Calculations on AlMe2F adsorbed on bare Cu(111) (coverage 1.14 per nm², intact) with r2SCAN+rVV10 yield a shortest bond from adsorbate Al to surface Cu of 2.67 Å, a shortest bond from adsorbate F to surface Cu of 2.17 Å, a largest change in Al-F bond length on adsorption of 0.072 Å and a largest change in Al-C bond length on adsorption of 0.033 Å.